formula  case  functional  remark  W 4f7/2 core-level binding energy relative to EF (calibrated against one experimental peak) [eV]  W 4f7/2 binding energy shift relative to the substrate peak [eV]
clean W(110) surface  surface W atom (bonded to H and 10 W, and to C of the adsorbate; level with the adsorbate-free surface's top heavy atom) beside the adsorbed product of the step Me* → CH2* + H* (earlier: Me is adsorbed alone), at a coverage of 0.88/nm²  RPBE ΔSCF on r2SCAN+rVV10 geometries  its lab check passed, but had no case like this; the product may have lower forms  31.35  -0.04